First-principles data

Q: What does vdW-DF-cx give for tetragonal Zr2CN (P4/mmm) (remark: without LO-TO splitting)?
A: The highest zone-center phonon frequency is 523 cm-1.

Q: What does GGA-PBEsol give for tetragonal YNbO4 (P-4m2) (remark: without LO-TO splitting)?
A: The highest zone-center phonon frequency is 647 cm-1.
In the lab, YNbO4 (M fergusonite (monoclinic), C2/c) shows a highest zone-centre phonon of 832 cm⁻¹ (Raman-active modes only, Raman spectroscopy).

Task: estimate the GGA-PBE result for orthorhombic FeRhPdNi (Pmmm) (remark: without LO-TO splitting).
Answer: highest zone-center phonon frequency 236 cm-1

Q: What does DFT-LDA give for cubic RbCdF3 (Pm-3m) (in the unit cell of CsCdF3) (remark: without LO-TO splitting)?
A: The highest zone-center phonon frequency is 417 cm-1.

Task: estimate the GGA-PBEsol result for Al2PSb (R3m) (-1% biaxial strain in the (0001) plane) (remark: without LO-TO splitting).
Answer: highest zone-center phonon frequency 417 cm-1

Task: estimate the GGA-PBEsol result for orthorhombic SnSiO4 (Pmn2_1) (biaxially strained by +1.5% in the (100) plane, cell otherwise fixed) (remark: without LO-TO splitting).
Answer: highest zone-center phonon frequency 820 cm-1

Task: estimate the PBEsol+D3 result for tetragonal Cd5S2Se2Te (I-4m2) (ε_[001] = -4.5%, uniaxial) (remark: without LO-TO splitting).
Answer: highest zone-center phonon frequency 307 cm-1

Task: estimate the GGA-PBEsol result for a sheet of Bi2Te2Se (remark: without LO-TO splitting).
Answer: highest zone-center phonon frequency 159 cm-1

Q: What does PET-OMat-S (machine-learned potential) give for LiAgMgTe2 (C2/m) (remark: without LO-TO splitting)?
A: The highest zone-center phonon frequency is 281 cm-1.

Task: estimate the PET-OMat-S (machine-learned potential) result for hexagonal BaAgBi (P6_3/mmc) (under 1 GPa pressure) (remark: without LO-TO splitting).
Answer: highest zone-center phonon frequency 120 cm-1

Task: estimate the GGA-PBEsol result for rock salt ZrN (Fm-3m) (remark: without LO-TO splitting).
Answer: highest zone-center phonon frequency 502 cm-1

Q: What does PET-OMat-S+D3(BJ) (machine-learned potential) give for orthorhombic Rb2SnO2 (P2_12_12_1) ((001)-plane biaxial strain: -1.5%) (remark: without LO-TO splitting)?
A: The highest zone-center phonon frequency is 578 cm-1.

Task: estimate the PET-OMAD-S (machine-learned potential) result for tetragonal AgAl3 (P4/mmm) (remark: without LO-TO splitting).
Answer: highest zone-center phonon frequency 292 cm-1

Q: What does optB88-vdW give for hexagonal WMoS4 (P-6m2) (remark: without LO-TO splitting)?
A: The highest zone-center phonon frequency is 451 cm-1.

Task: estimate the GGA-PBEsol result for orthorhombic SnGeO4 (Cmmm) (applied [010]–[001] shear of +1.5%) (remark: without LO-TO splitting).
Answer: highest zone-center phonon frequency 731 cm-1

Task: estimate the GGA-PBE result for tetragonal NbRuCoAl (P4mm) ((001)-plane biaxial strain: -2.4%) (remark: without LO-TO splitting).
Answer: highest zone-center phonon frequency 356 cm-1

Q: What does EAM (force field) give for cubic Al2Mo (Fm-3m) (remark: without LO-TO splitting)?
A: The highest zone-center phonon frequency is 178 cm-1.

Task: estimate the MACE-MPA-0 (machine-learned potential) result for Cd2Sc2AlGaO8 (Pm) (remark: without LO-TO splitting).
Answer: highest zone-center phonon frequency 639 cm-1

Task: estimate the GGA-PBEsol result for tetragonal HfTiO4 (I-4m2) (ε_[001] = -1%, uniaxial) (remark: without LO-TO splitting).
Answer: highest zone-center phonon frequency 679 cm-1

Task: estimate the DFT-LDA result for monoclinic Cu2InGaO4 (P2/m) (ε_[100] = -2%, uniaxial) (remark: without LO-TO splitting).
Answer: highest zone-center phonon frequency 708 cm-1

Task: estimate the PET-OMAD-S+D3(BJ) (machine-learned potential) result for hexagonal AlBNAs (P-6m2) (under 4.5 GPa pressure) (remark: without LO-TO splitting).
Answer: highest zone-center phonon frequency 957 cm-1

Task: estimate the r2SCAN meta-GGA result for cubic K2TaBiO6 (Fm-3m) (remark: without LO-TO splitting).
Answer: highest zone-center phonon frequency 839 cm-1

Q: What does GGA-PBEsol give for trigonal Al2Cu (P-3m1) (remark: without LO-TO splitting)?
A: The highest zone-center phonon frequency is 344 cm-1.

Task: estimate the GGA-PBE result for monoclinic Ga4PAs2Sb (Pm) (in the unit cell of In4PAs2Sb) (remark: without LO-TO splitting).
Answer: highest zone-center phonon frequency 244 cm-1